First-principles data

Crystal & Case & Functional & Remark & Result \\
\hline
cyclo[CCHCHCHCH]* + O* → cyclo[CCCHCHCH]* + OH* on Rh(100) & - & harmonic transition-state theory on optB88-vdW//rev-vdW-DF2 & the same calculation in rev-vdW-DF2 missed its lab check on barriers & lg(k$_f$/s⁻¹) at 200 °C, site-normalised, unit coverages 0.5; lg(k$_f$/s⁻¹) at 300 °C, site-normalised, unit coverages 2.6; lg(k$_f$/s⁻¹) at 400 °C, site-normalised, unit coverages 4.0; log10(k$_{rev}$/s⁻¹) at 300 °C, per site at unit coverages 3.7 \\
SiH$_4$(ads) → SiH$_3$(ads) + H(ads) on tetragonal WSi$_2$(112) (Si termination, Si precoverage 7.2 nm⁻²) & periodic surface cell of 1.24 square nanometres & harmonic transition-state theory on r2SCAN+rVV10//rev-vdW-DF2 & the same calculation in rev-vdW-DF2 missed its lab check on clean surfaces' barriers & log10(k$_f$/s⁻¹) at 200 °C 4.3; log10(k$_f$/s⁻¹) at 300 °C 5.4; log10(k$_f$/s⁻¹) at 400 °C 6.2; log10 of the reaction probability per incident gas molecule at 300 °C -6.3 \\
bond scission in adsorbed NH$_3$ yielding NH$_2$* + H* on the Si/Ti-terminated (131) plane of the C54 polymorph of TiSi$_2$ (Miller indices for a < b < c) & - & harmonic transition-state theory on RPBE//rev-vdW-DF2 & - & log10(k$_f$/s⁻¹) at 200 °C 2.3; log10(k$_f$/s⁻¹) at 300 °C 4.1; log10(k$_f$/s⁻¹) at 400 °C 5.3; log10(k$_{rev}$/s⁻¹) at 300 °C, per site at unit coverages 7.1; log10 of the reaction probability per incident gas molecule at 300 °C -2.6 \\
reaction Ti(Cp)* + H* → Ti* + CpH* on Si/Ti-terminated Ti5Si3(0001) & - & harmonic transition-state theory on r2SCAN+rVV10//rev-vdW-DF2 & the same calculation in rev-vdW-DF2 missed its lab check on barriers; run without spin, with rev-vdW-DF2's change with spin added; the program warned about an electronic state; the path's real top is probably higher; only an estimate, as no saddle converged & lg(k$_f$/s⁻¹) at 200 °C, site-normalised, unit coverages -22.7; lg(k$_f$/s⁻¹) at 300 °C, site-normalised, unit coverages -16.6; lg(k$_f$/s⁻¹) at 400 °C, site-normalised, unit coverages -12.4; log10(k$_{rev}$/s⁻¹) at 300 °C, per site at unit coverages 2.8 \\